Computed values

When an O atom (bonded to 3 In and 1 Zn; 3.77 Å from the defect) at interstitial H (charge -1; as a hydroxyl; nearest metals Zn at 2.7 Å, Ga at 2.7 Å, Zn at 2.7 Å, In at 2.8 Å and In at 3.0 Å) in a-In–Ga–Zn–O with cation ratio In:Ga:Zn = 4:2:3 is calculated with DFT-r2SCAN (remark: such values missed their lab check; a learned potential made the glass; metals trap two of the electrons, and in HSE06 such forms are almost never as stable as charge +1; includes a lasting rearrangement of the glass), the electric quadrupole coupling constant C_Q of the O-17 nucleus is 2.13 MHz and the electric-field-gradient (EFG) asymmetry η is 0.42.
We ran ωB97M-V//r2SCAN+rVV10 on RuCpEt(CO)2 adsorbed on Si0.5Ge0.5(100)-(2×1), with one H on each dimer atom (molecular adsorption, coverage 0.82 nm⁻²) (remark: not checked against measurements; one random arrangement of the alloy) and found that its electronic adsorption energy ΔE_ads, exothermic negative is -0.64 eV.
We ran B3LYP-D4/C-PCM on the second intermediate state on the reaction path for In–Sb bond rupture by HF in water-solvated InCl2(H2O)-SbH2 (cluster model for InSb) (3 further explicit waters, etchant at 1 mol/L, a path on which the metal first binds the new group; at this point: with the bond whole and a new group other than water on the metal) and found that its In-Sb bond distance (bond to the leaving group) is 2.960 angstrom, its internuclear separation R(In–F) of the new bond is 2.099 angstrom and its angle subtended at the central atom by the added group and the leaving group is 166 °.
We ran ωB97M-V/SMD//B3LYP-D4 with 12 explicit outer waters on the aqueous [In(H2O)6]³⁺ ion (singlet state, octahedral geometry) and found that its mean sum of IAO partial charges on the outer water molecules is 0.95 e.
When an ordered alloy with scandium at a site fraction x = 1/8 on the indium sublattice of InP (F-43m, No. 216) (In7ScP8 (F-43m), uncharged cell, stretched in the [111] direction with all other strains free to relax) is calculated with DFT-PBEsol, the true stress at 1% tensile strain is 0.90 GPa, the true stress at 2.5% tensile strain is 2.29 GPa, the true stress at 5% tensile strain is 4.57 GPa, the true stress at 7.5% tensile strain is 6.78 GPa, the true stress at 10% tensile strain is 8.78 GPa and the true stress at 12.5% tensile strain is 10.4 GPa.
When gaseous SiCl2(OMe)⁻ (singlet, anion of: dichloro(methoxo)silicon) is calculated with ωB97X-D3(BJ), the Hirshfeld partial charge on silicon is 0.00 e, the partial charge per Cl atom (Hirshfeld) is -0.34 e and the Hirshfeld charge on the methoxy ligand is -0.32 e.
We ran DFT-r2SCAN on a pair made of Mg replacing Hf and an interstitial H atom in monoclinic HfO2 (P2_1/c, No. 14) (C1-symmetric defect with net charge -1) and found that its hydrogen–oxygen bond distance in the defect center is 0.993 angstrom, its H···O distance from the defect H atom to the nearest acceptor it points toward is 1.72 angstrom and its total magnetic moment (spin contribution) is 0 μB.
When gaseous GaH3(AsH3) (name: (arsine)trihydridogallium) is calculated with ωB97M-V//ωB97X-D3(BJ), the proportion of As 4p character in the extra electron's orbital at the fragmented anion geometry is 65 %, the proportion of H 1s character in the extra electron's orbital at the fragmented anion geometry is 18 %, the proportion of Ga 4p character in the extra electron's orbital at the fragmented anion geometry is 13 % and the spatial extent (rms radius) of the excess-electron orbital in the fragmented anion is 2.3 angstrom.
When isopropoxodimethylaluminium adsorbed on a full inhibitor layer of butanethiol (bound by BuSH → C4H9S* + ½ H2; 6.1 per nm²), less one molecule per cell, on bare Cu(111) surface (1.48 nm² of surface per supercell) is calculated with r2SCAN+rVV10 (remark: not checked against measurements; the inhibitors move aside, over an unknown barrier), the molecular E_ads, negative for exothermic adsorption is -0.90 eV.
When RhOCp adsorbed on Rh(111) is calculated with optB88-vdW//rev-vdW-DF2 (remark: the same calculation in rev-vdW-DF2 missed its lab check), the formation energy (reference phases: Rh(s), CH4(g), H2O(g), H2(g)) is 5.46 eV.
We ran RPBE-D3//r2SCAN+rVV10 on MeNH2 adsorbed on hydroxylated α-Al2O3(0001), with 15.3 bridging OH per nm² (molecular adsorption, coverage 0.73 nm⁻²) (remark: not checked against measurements) and found that its electronic adsorption energy ΔE_ads, exothermic negative is -0.56 eV.
We ran r2SCAN with HSE06 band edges on Ga replacing Ta in B-Ta2O5 (C2/c, No. 15) (remark: the host's gap is unsure; the carriers probably lie mostly on the host's atoms) and found that its (0/−) acceptor level above the valence band is 0.85 eV, its (0/−) acceptor level below the conduction band is 3.89 eV, its (−/2−) double acceptor level above the valence band is 1.23 eV and its (−/2−) double acceptor level below the conduction band is 3.51 eV.